Simulation summary

At the LAK on r2SCAN geometries level, an O atom (bonded to 1 In and 2 Ga at 1.85 to 2.09 Å) in amorphous ternary oxide containing indium and gallium in a mole ratio of 1 to 5 (pristine, quenched model 6) (remark: such values missed their lab check; a learned potential made the glass) shows an electric quadrupole coupling constant C_Q of the O-17 nucleus of 5.60 MHz.
According to DD-r2SCAN, Zr on Ga's site next to a vacancy of Ga in beta-Ga2O3 (space group C2/m) (on the Ga site with 4 O neighbours at a mean 1.84 Å and the Ga site with 4 O neighbours at a mean 1.84 Å, net spin 1 μB at charge -1 and 0 μB at charge -2, in a metastable form at charge -1) (remark: it has rearranged away from the named sites; one charge is never the lowest (negative U); such barriers missed their lab check, and real ones can be far lower) has a classical electron trapping barrier from configuration-coordinate potential energy curves, defect charge -1 before capture of 0.55 eV and a Marcus barrier for electron capture in charge state -1 of 0.60 eV.
At the rev-vdW-DF2 level, the reaction Si2H6* → 2 SiH3* on Ru/Si-terminated CsCl-type RuSi(110) precovered with 7.2 Cl per nm² (lateral cell area: 0.97 nm²) (remark: this method missed its lab check on clean surfaces' barriers; the surface itself rearranges; the layer rearranges into a higher form than its reference, and a lower one may exist; any barrier to entering the layer is left out) shows a transition-state energy referenced to the vapour-phase reactant of -1.11 eV.
At the r2SCAN on HSE06 geometries level, Os_Ga in hexagonal GaN (charge 0, spin 1/2, about Cs symmetry, nucleus: N with 3 Ga at 1.92 to 1.96 Å and 1 Os at 2.05 Å, 2.05 Å from the atom with the most spin, mean of 2 alike) (remark: in a test radical the isotropic part was over 25% off the all-electron value) shows an a_iso(¹⁴N) of 14.9 MHz and an axial part b of the ¹⁴N hyperfine interaction (A∥ = a_iso + 2b) of 3.09 MHz.